Calculated properties

1. 2H-AlN, magnesium incorporated on the aluminum sublattice paired with sulfur incorporated on the nitrogen sublattice, charge +1, spin 1/2, about Cs symmetry, nucleus: Al with 4 N at 1.87 to 1.90 Å, 4.63 Å from the atom with the most spin, mean of 2 alike: HSE06 (remark: the isotropic part lacks core polarization) ²⁷Al isotropic hyperfine coupling constant -1.60 MHz, ²⁷Al anisotropic hyperfine constant b (A∥ = a + 2b) 1.11 MHz